Relaxed structures from a DFT study of SiH(NMe2)3 adsorbed on bare InP(110)

They can include metastable forms and reference structures, such as a clean host or a free molecule. Learned potentials proposed many of the starting structures, and made any amorphous part.

A slab (C6H19In30N3P30Si), relaxed in r2SCAN+rVV10 with the first 24 atoms held:
89
Lattice="12.4857 0 0 0 11.7716 0 0 0 30" pbc="T T F"
P 2.082 1.655 5
P 6.243 1.657 5.001
P 10.404 1.655 5
P 2.081 7.543 5.002
P 6.243 7.545 5.001
P 10.405 7.543 5.002
In 0 0.414 5.651
In 4.163 0.413 5.651
In 8.323 0.413 5.651
In 0 6.3 5.651
In 4.162 6.301 5.651
In 8.323 6.301 5.651
In 2.083 2.927 7.23
In 6.243 2.928 7.231
In 10.403 2.927 7.23
In 2.08 8.813 7.234
In 6.243 8.815 7.232
In 10.406 8.813 7.234
P 0 4.403 7.308
P 4.162 4.407 7.311
P 8.323 4.407 7.311
P 0 10.293 7.313
P 4.161 10.292 7.313
P 8.325 10.292 7.313
P 2.078 1.45 9.334
In 4.188 5.946 9.348
In 12.462 5.943 9.344
P 6.24 1.464 9.374
P 10.396 1.463 9.375
In 8.326 5.913 9.39
P 2.082 7.412 9.394
P 6.255 7.443 9.415
P 10.394 7.44 9.412
In 4.161 11.731 9.448
In 8.318 11.746 9.405
In 12.477 11.736 9.441
P 4.2 4.373 11.335
P 12.434 4.357 11.322
In 2.079 2.975 11.365
P 8.326 4.375 11.432
In 6.254 2.885 11.509
In 10.392 2.863 11.525
P 8.316 10.285 11.52
In 2.075 8.802 11.572
In 6.198 8.847 11.601
In 10.429 8.841 11.599
P 0.026 10.336 11.598
P 4.123 10.349 11.621
In 4.179 6.177 13.045
In 12.413 6.157 13.03
In 8.297 6.249 13.098
In 8.336 0.432 13.157
In 0.128 0.432 13.362
In 4.08 0.48 13.37
P 2.082 1.97 13.638
P 2.043 7.304 13.672
P 6.268 1.706 13.776
P 10.423 1.666 13.791
P 10.395 7.449 13.774
P 6.207 7.462 13.78
H 2.348 9.569 14.778
H 12.39 9.366 15.111
H 4.779 9.742 15.409
H 11.133 10.571 15.422
N 0.622 11.31 15.612
C 12.113 10.21 15.746
H 5.76 11.182 15.727
N 3.684 11.544 15.728
Si 2.222 10.535 15.869
C 4.843 10.656 16.004
H 4.762 1.505 16.243
H 11.707 0.958 16.297
H 3.011 1.695 16.3
H 0.897 1.495 16.373
H 2.157 7.815 16.424
C 0.242 0.638 16.524
C 3.827 1.01 16.52
H 12.034 9.86 16.782
H 4.893 10.382 17.063
C 2.173 8.246 17.426
N 2.228 9.697 17.356
H 0.277 0.317 17.571
H 3.862 0.792 17.593
H 3.047 7.848 17.959
H 1.273 7.911 17.958
H 2.268 11.411 18.578
C 2.249 10.324 18.661
H 3.132 10.016 19.237
H 1.362 10.051 19.25

A slab (C6H19In30N3P30Si), relaxed in r2SCAN+rVV10 with the first 24 atoms held:
89
Lattice="12.4857 0 0 0 11.7716 0 0 0 30" pbc="T T F"
P 2.082 1.655 5
P 6.243 1.657 5.001
P 10.404 1.655 5
P 2.081 7.543 5.002
P 6.243 7.545 5.001
P 10.405 7.543 5.002
In 0 0.414 5.651
In 4.163 0.413 5.651
In 8.323 0.413 5.651
In 0 6.3 5.651
In 4.162 6.301 5.651
In 8.323 6.301 5.651
In 2.083 2.927 7.23
In 6.243 2.928 7.231
In 10.403 2.927 7.23
In 2.08 8.813 7.234
In 6.243 8.815 7.232
In 10.406 8.813 7.234
P 0 4.403 7.308
P 4.162 4.407 7.311
P 8.323 4.407 7.311
P 0 10.293 7.313
P 4.161 10.292 7.313
P 8.325 10.292 7.313
P 2.085 1.475 9.362
P 6.236 1.48 9.369
P 10.4 1.483 9.379
In 0.006 5.918 9.37
In 4.163 5.916 9.374
In 8.328 5.923 9.373
P 2.089 7.42 9.407
P 6.24 7.418 9.404
P 10.41 7.413 9.393
In 4.16 11.739 9.448
In 0 11.763 9.4
In 8.317 11.762 9.398
P 4.162 4.377 11.409
P 8.33 4.404 11.415
P 12.482 4.375 11.397
In 2.085 2.902 11.488
In 6.252 2.924 11.488
In 10.401 2.921 11.512
P 0.01 10.284 11.497
P 8.313 10.287 11.498
In 2.112 8.823 11.589
In 6.202 8.832 11.574
In 10.403 8.818 11.562
P 4.16 10.367 11.617
In 0.013 0.434 13.127
In 8.348 0.452 13.109
In 4.144 6.227 13.091
In 12.433 6.225 13.072
In 8.318 6.264 13.095
In 4.205 0.426 13.465
P 2.054 1.731 13.728
P 6.328 1.771 13.737
P 10.424 1.685 13.769
P 2.035 7.413 13.752
P 6.224 7.465 13.766
P 10.392 7.502 13.775
H 4.113 9.285 14.606
H 2.566 10.067 14.944
H 6.13 10.271 15.045
C 3.561 9.876 15.339
N 4.278 11.145 15.581
H 3.439 2.908 15.785
H 0.504 11.302 15.752
H 5.155 3.297 15.941
C 5.694 10.822 15.883
H 6.259 11.74 16.044
H 3.477 9.268 16.25
H 0.739 2.184 16.379
C 4.257 3.01 16.5
C 0.99 11.245 16.744
H 5.768 10.185 16.772
H 1.448 10.261 16.831
N 1.945 0.541 16.946
Si 3.633 0.311 17.005
C 1.29 1.805 17.248
N 4.48 1.766 17.22
H 4.012 3.822 17.198
H 6.547 2.06 17.536
H 0.191 11.309 17.49
H 2.014 2.556 17.551
H 0.58 1.667 18.072
C 5.631 1.846 18.103
H 4.036 11.166 18.108
H 5.772 0.91 18.645
H 5.498 2.648 18.839

A slab (C6H19In30N3P30Si), relaxed in r2SCAN+rVV10 with the first 24 atoms held:
89
Lattice="12.4857 0 0 0 11.7716 0 0 0 30" pbc="T T F"
P 2.082 1.655 5
P 6.243 1.657 5.001
P 10.404 1.655 5
P 2.081 7.543 5.002
P 6.243 7.545 5.001
P 10.405 7.543 5.002
In 0 0.414 5.651
In 4.163 0.413 5.651
In 8.323 0.413 5.651
In 0 6.3 5.651
In 4.162 6.301 5.651
In 8.323 6.301 5.651
In 2.083 2.927 7.23
In 6.243 2.928 7.231
In 10.403 2.927 7.23
In 2.08 8.813 7.234
In 6.243 8.815 7.232
In 10.406 8.813 7.234
P 0 4.403 7.308
P 4.162 4.407 7.311
P 8.323 4.407 7.311
P 0 10.293 7.313
P 4.161 10.292 7.313
P 8.325 10.292 7.313
P 2.089 1.478 9.37
P 6.237 1.478 9.365
P 10.407 1.481 9.376
In 0.001 5.915 9.374
In 4.159 5.919 9.372
In 8.324 5.923 9.37
P 2.083 7.419 9.405
P 6.238 7.419 9.404
P 10.407 7.412 9.394
In 4.165 11.739 9.449
In 0.005 11.764 9.397
In 8.321 11.762 9.401
P 0 4.387 11.414
P 4.154 4.388 11.411
P 8.332 4.377 11.392
In 2.083 2.909 11.497
In 6.235 2.921 11.482
In 10.409 2.914 11.51
P 0.01 10.287 11.495
P 8.314 10.289 11.503
In 2.118 8.833 11.577
In 6.216 8.821 11.583
In 10.405 8.819 11.562
P 4.17 10.361 11.616
In 8.316 0.448 13.126
In 12.474 0.442 13.117
In 4.161 6.238 13.096
In 8.366 6.223 13.071
In 12.472 6.251 13.086
In 4.166 0.41 13.47
P 2.026 1.74 13.746
P 6.289 1.77 13.729
P 6.279 7.415 13.747
P 10.4 1.683 13.769
P 2.07 7.461 13.762
P 10.408 7.498 13.772
H 3.695 9.405 14.679
H 5.431 9.672 14.92
C 4.447 9.787 15.373
H 2.096 10.887 15.68
N 4.181 11.214 15.676
H 3.788 2.179 15.852
H 6.742 11.451 15.907
H 5.072 3.351 16.123
H 4.409 9.173 16.28
C 2.862 11.304 16.337
H 2.604 0.566 16.556
C 4.445 2.596 16.614
Si 5.543 11.756 16.726
H 7.169 9.54 17.194
N 5.252 1.575 17.252
H 2.863 10.723 17.267
H 3.817 3.1 17.359
H 6.843 2.872 17.765
C 6.604 9.61 18.124
N 5.731 10.768 18.105
C 6.163 2.149 18.232
H 6.037 8.678 18.242
H 6.763 1.369 18.704
H 5.602 2.671 19.016
H 7.318 9.674 18.955
H 4.346 0.051 19.268
C 4.968 10.929 19.326
H 4.316 10.064 19.512
H 5.633 11.031 20.193

A slab (C6H19In30N3P30Si), relaxed in r2SCAN+rVV10 with the first 24 atoms held:
89
Lattice="12.4857 0 0 0 11.7716 0 0 0 30" pbc="T T F"
P 2.082 1.655 5
P 6.243 1.657 5.001
P 10.404 1.655 5
P 2.081 7.543 5.002
P 6.243 7.545 5.001
P 10.405 7.543 5.002
In 0 0.414 5.651
In 4.163 0.413 5.651
In 8.323 0.413 5.651
In 0 6.3 5.651
In 4.162 6.301 5.651
In 8.323 6.301 5.651
In 2.083 2.927 7.23
In 6.243 2.928 7.231
In 10.403 2.927 7.23
In 2.08 8.813 7.234
In 6.243 8.815 7.232
In 10.406 8.813 7.234
P 0 4.403 7.308
P 4.162 4.407 7.311
P 8.323 4.407 7.311
P 0 10.293 7.313
P 4.161 10.292 7.313
P 8.325 10.292 7.313
In 0.003 0.017 9.384
In 4.156 0.012 9.389
In 8.318 0.022 9.382
P 2.08 1.517 9.389
P 6.236 1.515 9.393
P 10.405 1.513 9.395
In 0.004 5.882 9.408
In 4.167 5.893 9.392
In 8.332 5.889 9.392
P 2.083 7.384 9.39
P 6.25 7.388 9.387
P 10.412 7.384 9.379
P 0.009 10.278 11.445
P 8.322 10.293 11.445
In 2.079 2.942 11.54
In 6.255 2.937 11.549
P 0.002 4.427 11.508
P 4.169 4.409 11.478
P 8.338 4.409 11.479
In 6.24 8.817 11.534
In 10.405 8.814 11.518
P 4.151 10.273 11.452
In 10.426 2.932 11.554
In 2.07 8.777 11.562
In 0.038 0.39 13.101
In 4.203 0.397 13.095
In 8.346 0.4 13.112
In 4.147 6.307 13.136
In 8.314 6.319 13.125
In 12.437 6.212 13.319
P 2.121 1.629 13.746
P 10.37 7.6 13.742
P 6.27 1.647 13.778
P 10.441 1.618 13.774
P 2.065 7.528 13.798
P 6.226 7.558 13.77
H 12.099 5.115 15.134
H 8.343 5.204 15.249
H 9.533 3.869 15.277
C 9.012 4.601 15.899
H 1.298 3.486 16.183
H 11.784 7.873 16.222
H 0.478 1.932 16.283
H 8.331 4.059 16.57
Si 11.602 5.116 16.613
N 9.931 5.444 16.616
H 8.776 7.207 16.668
H 1.004 7.998 16.67
C 0.671 2.865 16.826
C 0.013 7.699 17.03
N 11.919 3.542 17.151
H 10.687 1.84 17.317
N 12.48 6.308 17.445
C 9.283 6.514 17.351
H 1.246 2.619 17.729
C 10.987 2.722 17.897
H 10.016 7.07 17.932
H 12.226 8.356 17.867
H 8.533 6.108 18.042
H 10.093 3.293 18.145
H 1.971 6.24 18.191
C 0.942 6.015 18.502
H 11.439 2.373 18.835
H 0.886 4.963 18.78
H 0.725 6.617 19.393
